Simulation summary

- V_O defect in amorphous InGaZnO4 with a low density of 5.53 g/cm³, mean over O sites bonded to 1 In + 3 Zn: DFT-r2SCAN (remark: a learned potential made the glass; not checked against measurements) relative site energy versus the average O site (q = +2) 0.04 eV
- H interstitial in 3:2:1 (In:Ga:Zn) amorphous In-Ga-Zn oxide, mean over O sites bonded to 1 In + 1 Ga + 1 Zn: DFT-r2SCAN (remark: a learned potential made the glass; not checked against measurements) relative site energy versus the average O site (q = +1) -0.21 eV
- H interstitial in 3:1:2 (In:Ga:Zn) amorphous In-Ga-Zn oxide, mean over O sites bonded to 4 In: DFT-r2SCAN (remark: a learned potential made the glass; not checked against measurements) relative site energy versus the average O site (q = +1) 0.09 eV
- V_O defect in amorphous In-Ga-Zn oxide, In/Ga/Zn = 2/3/1, mean over O sites bonded to 2 In + 1 Ga + 1 Zn: DFT-r2SCAN (remark: a learned potential made the glass; not checked against measurements) relative site energy versus the average O site (q = +2) -0.21 eV
- V_O defect in amorphous In-Ga-Zn oxide, In/Ga/Zn = 2/1/3, mean over O sites bonded to 2 In + 2 Zn: DFT-r2SCAN (remark: a learned potential made the glass; not checked against measurements) relative site energy versus the average O site (q = +2) -0.01 eV
- H interstitial in 1:1:2 (In:Ga:Zn) amorphous In-Ga-Zn oxide, mean over O sites bonded to 2 Ga + 1 Zn: DFT-r2SCAN (remark: a learned potential made the glass; not checked against measurements) relative site energy versus the average O site (q = +1) 0.13 eV
- V_O defect in amorphous In-Ga-Zn oxide, In/Ga/Zn = 1/3/6, mean over O sites bonded to 1 In + 1 Ga + 1 Zn: DFT-r2SCAN (remark: a learned potential made the glass; not checked against measurements) relative site energy versus the average O site (q = +2) -0.09 eV
- V_O defect in amorphous In-Ga-Zn oxide, In/Ga/Zn = 2/1/1, mean over O sites bonded to 1 In + 1 Ga + 2 Zn: DFT-r2SCAN (remark: a learned potential made the glass; not checked against measurements) relative site energy versus the average O site (q = +2) -0.11 eV